With r²SCAN+rVV10, we obtain for CaMn2P2 [P-3m1] a net magnetic moment μ of 0.0 μB per atom.
Calculations on LiFe4PdO8 [C2/m] with r²SCAN+U yield a net magnetic moment μ of 0.1 μB per atom.
With r²SCAN+rVV10, we obtain for ThSnOS2 [P4/nmm] a net magnetic moment μ of 0.0 μB per atom.
Calculations on ordered Rb0.5Li0.5I [I-42d] with r²SCAN+rVV10 yield a net magnetic moment μ of 0.0 μB per atom.
With r²SCAN+rVV10, we obtain for Pb4CuO5 [P4] a net magnetic moment μ of 0.0 μB per atom.
Calculations on Cs4BiSbCl12 [P4/mmm] with r²SCAN+rVV10 yield a net magnetic moment μ of 0.0 μB per atom.
With PBE, we obtain for GeAs2O4F2 [C2/c] a net magnetic moment μ of 0.0 μB per atom.
Calculations on LiMgBO3 [Cm] with r²SCAN yield a net magnetic moment μ of 0.0 μB per atom.
Calculations on tetragonal SrHfO3 [I4/mcm] with r²SCAN+U yield a net magnetic moment μ of 0.0 μB per atom.
With r²SCAN+rVV10, we obtain for LiAg2O4 [P2/m] a net magnetic moment μ of 0.0 μB per atom.
With r²SCAN, we obtain for CdAl2SnN4 [Pc] a net magnetic moment μ of 0.0 μB per atom.
With r²SCAN, we obtain for LuNi2 [Imma] a net magnetic moment μ of 0.2 μB per atom.